DFT results

r²SCAN+U run on MgO12P3TiV (R3c, No. 161) finished: thermal-conductivity-weighted median phonon mean free path Λ50 at 300 K (Boltzmann transport, r2SCAN with Hubbard U) = 30.5 nm, 4-phonon to total scattering rate ratio τ_4ph⁻¹/τ_tot⁻¹ for heat-carrying modes (phonon BTE, r2SCAN+U, 300 K) = 13.2 %
r²SCAN+U run on Mn5O8 (C2/m, No. 12) finished: thermal-conductivity-weighted median phonon mean free path Λ50 at 300 K (Boltzmann transport, r2SCAN with Hubbard U) = 50.8 nm, 4-phonon to total scattering rate ratio τ_4ph⁻¹/τ_tot⁻¹ for heat-carrying modes (phonon BTE, r2SCAN+U, 300 K) = 4.9 %, Δκ_lat/κ_lat on full isotopic enrichment of every element (r2SCAN+U, 300 K) = 0.1 %
r²SCAN+U run on FeO10P2Ti2 (P21/c, No. 14) finished: thermal-conductivity-weighted median phonon mean free path Λ50 at 300 K (Boltzmann transport, r2SCAN with Hubbard U) = 14.4 nm, 4-phonon to total scattering rate ratio τ_4ph⁻¹/τ_tot⁻¹ for heat-carrying modes (phonon BTE, r2SCAN+U, 300 K) = 9.0 %, κL/κL,bulk for 50 nm grains at 300 K (r2SCAN+U) = 73.7 %
r²SCAN+U run on Mn3Na2O7 (P-1, No. 2) finished: thermal-conductivity-weighted median phonon mean free path Λ50 at 300 K (Boltzmann transport, r2SCAN with Hubbard U) = 49.8 nm, 4-phonon to total scattering rate ratio τ_4ph⁻¹/τ_tot⁻¹ for heat-carrying modes (phonon BTE, r2SCAN+U, 300 K) = 7.4 %
r²SCAN+U run on CoCr2O4 spinel finished: thermal-conductivity-weighted median phonon mean free path Λ50 at 300 K (Boltzmann transport, r2SCAN with Hubbard U) = 198.5 nm, 4-phonon to total scattering rate ratio τ_4ph⁻¹/τ_tot⁻¹ for heat-carrying modes (phonon BTE, r2SCAN+U, 300 K) = 3.5 %, Δκ_lat/κ_lat on full isotopic enrichment of every element (r2SCAN+U, 300 K) = 0.8 %
r²SCAN+U run on MnNiO12V4 (C2, No. 5) finished: thermal-conductivity-weighted median phonon mean free path Λ50 at 300 K (Boltzmann transport, r2SCAN with Hubbard U) = 8.6 nm, 4-phonon to total scattering rate ratio τ_4ph⁻¹/τ_tot⁻¹ for heat-carrying modes (phonon BTE, r2SCAN+U, 300 K) = 24.0 %
r²SCAN+U run on FeNaO2 (P41212, No. 92) finished: thermal-conductivity-weighted median phonon mean free path Λ50 at 300 K (Boltzmann transport, r2SCAN with Hubbard U) = 28.7 nm, 4-phonon to total scattering rate ratio τ_4ph⁻¹/τ_tot⁻¹ for heat-carrying modes (phonon BTE, r2SCAN+U, 300 K) = 12.9 %
r²SCAN+U run on MgNiMn3O8 (R-3m) finished: thermal-conductivity-weighted median phonon mean free path Λ50 at 300 K (Boltzmann transport, r2SCAN with Hubbard U) = 63.2 nm, 4-phonon to total scattering rate ratio τ_4ph⁻¹/τ_tot⁻¹ for heat-carrying modes (phonon BTE, r2SCAN+U, 300 K) = 3.4 %
r²SCAN+U run on Ba2MnO3 (C2/c, No. 15) finished: thermal-conductivity-weighted median phonon mean free path Λ50 at 300 K (Boltzmann transport, r2SCAN with Hubbard U) = 29.7 nm, 4-phonon to total scattering rate ratio τ_4ph⁻¹/τ_tot⁻¹ for heat-carrying modes (phonon BTE, r2SCAN+U, 300 K) = 7.0 %
r²SCAN+U run on Mg11Mn2O13 (Immm, No. 71) finished: thermal-conductivity-weighted median phonon mean free path Λ50 at 300 K (Boltzmann transport, r2SCAN with Hubbard U) = 40.4 nm, 4-phonon to total scattering rate ratio τ_4ph⁻¹/τ_tot⁻¹ for heat-carrying modes (phonon BTE, r2SCAN+U, 300 K) = 6.6 %
r²SCAN+U run on O9Ti2V4 (P-3c1, No. 165) finished: thermal-conductivity-weighted median phonon mean free path Λ50 at 300 K (Boltzmann transport, r2SCAN with Hubbard U) = 69.7 nm, four-phonon contribution to the total scattering of heat-carrying phonons at 300 K (r2SCAN+U) = 2.98 %
r²SCAN+U run on Fe5O16P4 (P-1, No. 2) finished: thermal-conductivity-weighted median phonon mean free path Λ50 at 300 K (Boltzmann transport, r2SCAN with Hubbard U) = 21.9 nm, 4-phonon to total scattering rate ratio τ_4ph⁻¹/τ_tot⁻¹ for heat-carrying modes (phonon BTE, r2SCAN+U, 300 K) = 19.6 %
r²SCAN+U run on pyrophanite (MnO3Ti) finished: thermal-conductivity-weighted median phonon mean free path Λ50 at 300 K (Boltzmann transport, r2SCAN with Hubbard U) = 48.3 nm, 4-phonon to total scattering rate ratio τ_4ph⁻¹/τ_tot⁻¹ for heat-carrying modes (phonon BTE, r2SCAN+U, 300 K) = 7.0 %
r²SCAN+U run on Mo2O3 (R-3c, No. 167) finished: thermal-conductivity-weighted median phonon mean free path Λ50 at 300 K (Boltzmann transport, r2SCAN with Hubbard U) = 101.7 nm, 4-phonon to total scattering rate ratio τ_4ph⁻¹/τ_tot⁻¹ for heat-carrying modes (phonon BTE, r2SCAN+U, 300 K) = 2.3 %, Δκ_lat/κ_lat on full isotopic enrichment of every element (r2SCAN+U, 300 K) = 4.5 %
r²SCAN+U run on mullite-type Al2Bi2Fe2O9 finished: thermal-conductivity-weighted median phonon mean free path Λ50 at 300 K (Boltzmann transport, r2SCAN with Hubbard U) = 96.7 nm, 4-phonon to total scattering rate ratio τ_4ph⁻¹/τ_tot⁻¹ for heat-carrying modes (phonon BTE, r2SCAN+U, 300 K) = 7.2 %
r²SCAN+U run on wolframite-type MnMoO4 (P2/c) finished: thermal-conductivity-weighted median phonon mean free path Λ50 at 300 K (Boltzmann transport, r2SCAN with Hubbard U) = 11.5 nm, 4-phonon to total scattering rate ratio τ_4ph⁻¹/τ_tot⁻¹ for heat-carrying modes (phonon BTE, r2SCAN+U, 300 K) = 5.9 %, Δκ_lat/κ_lat on full isotopic enrichment of every element (r2SCAN+U, 300 K) = 0.65 %
r²SCAN+U run on CaO9V4 (P4/n, No. 85) finished: thermal-conductivity-weighted median phonon mean free path Λ50 at 300 K (Boltzmann transport, r2SCAN with Hubbard U) = 45.6 nm, 4-phonon to total scattering rate ratio τ_4ph⁻¹/τ_tot⁻¹ for heat-carrying modes (phonon BTE, r2SCAN+U, 300 K) = 5.5 %
r²SCAN+U run on MnO6SbSr2 (I4/m, No. 87) finished: thermal-conductivity-weighted median phonon mean free path Λ50 at 300 K (Boltzmann transport, r2SCAN with Hubbard U) = 19.4 nm, 4-phonon to total scattering rate ratio τ_4ph⁻¹/τ_tot⁻¹ for heat-carrying modes (phonon BTE, r2SCAN+U, 300 K) = 9.7 %
r²SCAN+U run on Mn2O4Ti (P4322, No. 95) finished: thermal-conductivity-weighted median phonon mean free path Λ50 at 300 K (Boltzmann transport, r2SCAN with Hubbard U) = 92.6 nm, four-phonon contribution to the total scattering of heat-carrying phonons at 300 K (r2SCAN+U) = 6.06 %
r²SCAN+U run on CoFe4O8Zn (F-43m, No. 216) finished: thermal-conductivity-weighted median phonon mean free path Λ50 at 300 K (Boltzmann transport, r2SCAN with Hubbard U) = 187.2 nm, 4-phonon to total scattering rate ratio τ_4ph⁻¹/τ_tot⁻¹ for heat-carrying modes (phonon BTE, r2SCAN+U, 300 K) = 4.6 %, κL/κL,bulk for 50 nm grains at 300 K (r2SCAN+U) = 30.8 %
r²SCAN+U run on B2CeNiO6 (R-3, No. 148) finished: thermal-conductivity-weighted median phonon mean free path Λ50 at 300 K (Boltzmann transport, r2SCAN with Hubbard U) = 33.8 nm, 4-phonon to total scattering rate ratio τ_4ph⁻¹/τ_tot⁻¹ for heat-carrying modes (phonon BTE, r2SCAN+U, 300 K) = 4.8 %
r²SCAN+U run on Ca2Cr2O5 (Ima2) finished: thermal-conductivity-weighted median phonon mean free path Λ50 at 300 K (Boltzmann transport, r2SCAN with Hubbard U) = 13.9 nm, 4-phonon to total scattering rate ratio τ_4ph⁻¹/τ_tot⁻¹ for heat-carrying modes (phonon BTE, r2SCAN+U, 300 K) = 14.3 %, κL/κL,bulk for 50 nm grains at 300 K (r2SCAN+U) = 73.9 %
r²SCAN+U run on Ba2CoCr2F14Mg (C2/c, No. 15) finished: thermal-conductivity-weighted median phonon mean free path Λ50 at 300 K (Boltzmann transport, r2SCAN with Hubbard U) = 7.0 nm, 4-phonon to total scattering rate ratio τ_4ph⁻¹/τ_tot⁻¹ for heat-carrying modes (phonon BTE, r2SCAN+U, 300 K) = 16.6 %
r²SCAN+U run on Mn2NiO24P6V3 (R3, No. 146) finished: thermal-conductivity-weighted median phonon mean free path Λ50 at 300 K (Boltzmann transport, r2SCAN with Hubbard U) = 37.6 nm, 4-phonon to total scattering rate ratio τ_4ph⁻¹/τ_tot⁻¹ for heat-carrying modes (phonon BTE, r2SCAN+U, 300 K) = 11.5 %
r²SCAN+U run on Cu2FeO4 (Imma, No. 74) finished: thermal-conductivity-weighted median phonon mean free path Λ50 at 300 K (Boltzmann transport, r2SCAN with Hubbard U) = 65.8 nm, 4-phonon to total scattering rate ratio τ_4ph⁻¹/τ_tot⁻¹ for heat-carrying modes (phonon BTE, r2SCAN+U, 300 K) = 8.9 %, Δκ_lat/κ_lat on full isotopic enrichment of every element (r2SCAN+U, 300 K) = 0.33 %
r²SCAN+U run on CaCoLaNbO6 (Pc, No. 7) finished: thermal-conductivity-weighted median phonon mean free path Λ50 at 300 K (Boltzmann transport, r2SCAN with Hubbard U) = 35.2 nm, 4-phonon to total scattering rate ratio τ_4ph⁻¹/τ_tot⁻¹ for heat-carrying modes (phonon BTE, r2SCAN+U, 300 K) = 6.1 %
r²SCAN+U run on TiV3O8 (P1) finished: thermal-conductivity-weighted median phonon mean free path Λ50 at 300 K (Boltzmann transport, r2SCAN with Hubbard U) = 37.8 nm, 4-phonon to total scattering rate ratio τ_4ph⁻¹/τ_tot⁻¹ for heat-carrying modes (phonon BTE, r2SCAN+U, 300 K) = 4.0 %
r²SCAN+U run on AgCrO4 (P-1, No. 2) finished: thermal-conductivity-weighted median phonon mean free path Λ50 at 300 K (Boltzmann transport, r2SCAN with Hubbard U) = 12.4 nm, 4-phonon to total scattering rate ratio τ_4ph⁻¹/τ_tot⁻¹ for heat-carrying modes (phonon BTE, r2SCAN+U, 300 K) = 22.2 %
r²SCAN+U run on MnFeSiO4 (Pnma) finished: thermal-conductivity-weighted median phonon mean free path Λ50 at 300 K (Boltzmann transport, r2SCAN with Hubbard U) = 16.1 nm, 4-phonon to total scattering rate ratio τ_4ph⁻¹/τ_tot⁻¹ for heat-carrying modes (phonon BTE, r2SCAN+U, 300 K) = 10.0 %
r²SCAN+U run on Ca2VO3 (P-3m1) finished: thermal-conductivity-weighted median phonon mean free path Λ50 at 300 K (Boltzmann transport, r2SCAN with Hubbard U) = 33.6 nm, 4-phonon to total scattering rate ratio τ_4ph⁻¹/τ_tot⁻¹ for heat-carrying modes (phonon BTE, r2SCAN+U, 300 K) = 6.5 %
r²SCAN+U run on MoO6Si2 (C2/c, No. 15) finished: thermal-conductivity-weighted median phonon mean free path Λ50 at 300 K (Boltzmann transport, r2SCAN with Hubbard U) = 10.0 nm, 4-phonon to total scattering rate ratio τ_4ph⁻¹/τ_tot⁻¹ for heat-carrying modes (phonon BTE, r2SCAN+U, 300 K) = 14.2 %
r²SCAN+U run on LaMnNbO6Sr (Pc, No. 7) finished: thermal-conductivity-weighted median phonon mean free path Λ50 at 300 K (Boltzmann transport, r2SCAN with Hubbard U) = 37.3 nm, 4-phonon to total scattering rate ratio τ_4ph⁻¹/τ_tot⁻¹ for heat-carrying modes (phonon BTE, r2SCAN+U, 300 K) = 8.0 %